Simulation summary

free-standing ZrO2 slab (parent phase: monoclinic P21/c, orientation: (111), cation layers: 5), bare by r²SCAN+rVV10 (remark: not checked against measurements) -> cation-plane spacing d(1–2), numbered from the outermost plane, mean of top and bottom 2.832 Å, cation-plane spacing d(2–3), numbered from the outermost plane, mean of top and bottom 2.846 Å
(311) twin boundary of C54-type TiSi2, with a the shortest axis and c the longest by PBEsol (remark: not checked against measurements) -> interfacial energy of the grain boundary 1.311 J/m2
solid Y(C5HMe4)3 (C5HMe4 has SMILES Cc1c(C)c(C)[cH-]c1C), molecular crystal, space group R-3, 2 formula units per primitive cell by rev-vdW-DF2 (remark: this method missed its lab check on differences between like compounds; melting and decomposition are ignored; this method overstates metal-organics' vapor pressures, on average over tenfold; this functional's sublimation energies depend on the pseudopotentials) -> decadic logarithm of the saturation pressure p_sat in Pa at 25 °C -8.7, decadic logarithm of the saturation pressure p_sat in Pa at 200 °C 0.9, decadic logarithm of the saturation pressure p_sat in Pa at 250 °C 2.4, decadic logarithm of the saturation pressure p_sat in Pa at 300 °C 3.6, sublimation temperature at 1 Torr vapor pressure 514 K
amorphous In-Ga-Zn oxide (In:Ga:Zn = 1:3:2), O atom (bonded to 1 Ga and 2 Zn; 3.27 Å from the defect) at an O vacancy holding one H (charge -1; as H on metal; the missing O was bonded to 1 In, 1 Ga and 1 Zn; nearest metals Zn at 1.5 Å, Ga at 1.6 Å, In at 2.4 Å, Ga at 3.1 Å and Zn at 3.3 Å) by HSE06 on r²SCAN geometries (remark: such values missed their lab check; a learned potential made the glass; the structure isn't a minimum in HSE06; metals trap two of the electrons, and in HSE06 such forms are almost never as stable as charge +1; the sign means little, as η is near 1) -> ¹⁷O quadrupole coupling constant (C_Q) -3.70 MHz
clean Si0.25Ge0.75(001)-2×1, band of the bend of SiH bonded to two Ge and Si (2 modes per cell) at the reacting site after the step GeH4(g) → GeH3* + H* (at the two atoms of one dimer (bare Si and bare Si)), 2.5 nm² cell by r²SCAN+rVV10 (remark: not checked against measurements; this method's intensities are noisy on Si and Ge, and weak ones by twofold or more; the product may have lower forms) -> IR intensity per cell with the field normal to the surface 0.5 km/mol
a rearranged form of amorphous Si3N4 with NH2 and NH, after replacing 0.9 NH2 per nm² by Br, 1.16 nm² cell by HSE06//r²SCAN+rVV10 (remark: one patch of a glass that a learned potential made) -> E_VBM − E_vac for the upper half of the slab -6.04 eV, CBM of the slab's upper half vs. vacuum -0.97 eV
fcc Ir (space group Fm-3m), r2SCAN structure by PBEsol + Boltzmann transport with a constant mean free path (remark: the same calculation in r2SCAN missed its lab check; the mean Hall coefficient's sign depends on the scattering that is assumed) -> ordinary Hall coefficient for ω_cτ ≪ 1 at 295 K (R_H < 0 for electrons) -0.107 ×10⁻¹⁰ m³/C
free-standing HfO2 slab (parent phase: monoclinic P21/c, orientation: (-111), cation layers: 5), 1×2 cell, bare by r²SCAN+rVV10 (remark: not checked against measurements) -> surface excess stress parallel to the cell edge of length 6.69 Å (positive values indicate tension) 3.95 N/m, diagonal component of the surface stress tensor perpendicular to the 6.69 Å lattice vector (tension taken as positive) 2.41 N/m, shear surface stress along the 6.69 Å cell edge (absolute value) 0.09 N/m
neutral Al atom interacting with a neutral Ca atom in vacuum, lowest electronic state found, spin-unrestricted by scalar-relativistic r²SCAN -> ⟨S²⟩ value at R = 0.45 Å 0.75, ⟨S²⟩ value at R = 0.5 Å 0.75, ⟨S²⟩ value at R = 0.6 Å 0.75, ⟨S²⟩ value at R = 0.7 Å 0.75, ⟨S²⟩ value at R = 0.8 Å 0.75, ⟨S²⟩ value at R = 0.9 Å 3.80
[Cu(NH2OH)(H2O)5]2+ in water, octahedral, doublet, ligand bound by 1 amine N, protonated at O on N; ligand, in any protonation state: hydroxylamine by ωB97M-V/SMD//B3LYP-D4 with no outer waters -> Wiberg index of the copper–amine nitrogen bond 0.28, minimum copper–water Wiberg bond index 0.06, largest Wiberg index between copper and any aqua ligand 0.17
the fcc Rh(111) / about 5 Å of melt-quenched TiN / fcc Rh(111) junction, mean of 3 small samples, listed from the bottom up, close-packed rows parallel, the two leads aligned by r²SCAN (remark: this method missed its lab check; a learned potential made the glass; the film has reacted with the leads) -> rigid W_sep at the weakest rigid cut 3.55 J/m2, work of separation with relaxation, at the weakest rigid cut 2.70 J/m2
tantalum diboride (space group P6/mmm), Ta vacancy hopping, self-diffusion by r²SCAN -> relaxation volume in the lowest-energy state -4.4 Å³, V_rel (saddle point) 3.5 Å³
an isolated pair of neutral Mn and Xe atoms, lowest electronic state found, head-on collision, by centre-of-mass energy by scalar-relativistic CCSD(T) (remark: not checked against measurements) -> classical turning point at 1 eV 2.622 Å, classical turning point at 3 eV 2.175 Å, classical turning point at 10 eV 1.774 Å, classical turning point at 30 eV 1.451 Å, classical turning point at 100 eV 1.133 Å, classical turning point at 300 eV 0.875 Å
α-cristobalite SiO2(101) with 4.9 single silanols per nm², band of the Ru-C stretch of CH bonded to two C and Ru (mixed with the skeletal bend at Ru bonded to five C and two O; skeletal bend at CH bonded to two C and Ru; one mode per cell) at the reacting site after the step O-H* + Ru(EtCp)(dmpd) → O-Ru(EtCp)* + Hdmpd (dmpd = 2,4-dimethylpentadienyl), 1.6 nm² cell by r²SCAN+rVV10 (remark: the product may have lower forms; less sure, as it couples to atoms that were held) -> participation of the named motion in the band 29 %
Si(100)-(2×1) with Br-saturated dimers (1 Br on each dimer Si), one impact of a neutral 5 eV H atom, incident along the normal, aimed at a point 0.1 Å from the highest Si atom, on a line that passes 0.77 Å from Br 2.1 Å above the top and 0.10 Å from Si at the top, slab at 0 K, at the moment of the greatest force on the projectile by PBEsol on r²SCAN geometries (remark: not checked against measurements; one trajectory, not a mean) -> E_pot relative to the resting slab plus the isolated projectile 3.69 eV
reaction TaF4(OH)(g) + e⁻ → TaF4(g) + OH⁻(g) by ωB97M-V//ωB97X-D3(BJ) (remark: not checked against measurements) -> thermochemical reaction threshold ΔE(0 K) 3.27 eV
amorphous In-Ga oxide (In:Ga = 3:1), O atom (neighbours Ga at 1.88 Å (which has 4 O), Ga at 1.94 Å (5 O), In at 2.12 Å (5 O); 2.93 Å from the defect) at an O vacancy (charge 0; the missing O was bonded to 3 In and 1 Ga; nearest metals Ga at 1.6 Å, In at 1.9 Å, In at 2.4 Å, In at 2.5 Å and In at 3.7 Å), 1 eV broadening, energy scale calibrated to ZnO's measured peak by r²SCAN with half a core hole (remark: such values missed their lab check; a learned potential made the glass) -> E_peak (O K-edge XAS, peak 5 of 5) 544.3 eV
sigma-5 (210)[001] symmetric tilt grain boundary in fcc Cu with Mg impurity, one solute atom per 0.86 nm² by RPBE (remark: the same calculation in r2SCAN missed its lab check) -> E_seg,min (from a bulk Cu substitutional site, negative if bound) -0.50 eV
diamond (carbon), As at a substitutional site (As_C), charge 0, spin 1/2, about C3v symmetry, nucleus: C with 4 C at 1.52 to 1.56 Å, 2.55 Å from the atom with the most spin, mean of 3 alike by HSE06 (remark: the cell is far too small for this state) -> isotropic ¹³C hyperfine coupling constant 37.5 MHz, b(¹³C) (where A∥ = a + 2b) -0.23 MHz, Voronoi spin population of the atom 0.018 electrons, atomic s spin population ρ_s (PAW sphere) 0.005 electrons
Pca2₁ ZrO2 with 3.12% Ba on cation sites, compensated by vacancies on 1.56% of O sites, (111) film at -1% biaxial strain, one quasi-random Zr31BaO63 cell by r²SCAN+rVV10 -> average QTAIM atomic charge of Ba 1.53 e, average QTAIM atomic charge of Zr 2.68 e, average QTAIM atomic charge of O -1.34 e
the reaction cyclo[CH(SiCl3)CHCHCHCH]* → (Cp)* + SiCl3* on Si-terminated TiSi(210) (axes b < c < a) by RPBE//rev-vdW-DF2 (remark: the reactant is unbound in this method, so this means little) -> activation energy (E_a) relative to the adsorbed reactant state 1.15 eV
stack of two identically oriented SnSe2 monolayers in the AbC BcA arrangement, sites lettered from the bottom, anions in capitals by LDA (remark: not checked against measurements) -> energy difference ΔE from the AbC AbC configuration 50.35 meV per unit cell, van der Waals gap (distance between facing atomic planes) 2.978 Å, in-plane rigid-layer mode frequency 12.3 cm⁻¹, ω_LBM (rigid layers) 26.2 cm⁻¹
amorphous In-Ga-Zn-O (In:Ga:Zn = 10:1:1), In atom (neighbours O at 2.10, 2.11, 2.12, 2.20, 2.30 and 2.39 Å; nearest metal In at 3.15 Å; 5.21 Å from the defect) at an O vacancy (charge +1; the missing O was bonded to 3 In; nearest metals In at 1.7 Å, In at 2.1 Å, In at 2.7 Å, In at 3.0 Å and In at 3.5 Å) by LAK on r²SCAN geometries (remark: a learned potential made the glass; the structure isn't a minimum in HSE06; this form is never the stable one in HSE06) -> s contribution to the local spin moment in the PAW sphere 0.002 electrons, p spin population ρ_p inside the atom's PAW sphere 0.002 electrons, l = 2 spin population in the atom's PAW augmentation sphere 0.001 electrons
free-standing Hf0.5Zr0.5O2 slab (parent phase: monoclinic P21/c, orientation: (-101), cation layers: 8), Hf and Zr in alternate planes, with 5 H2O taken up on each face per 35 Å² cell by r²SCAN on r²SCAN+rVV10 geometries (remark: not checked against measurements) -> E_rel w.r.t. monoclinic P21/c bulk and H2O(g) at 0 K -228.6 meV per cation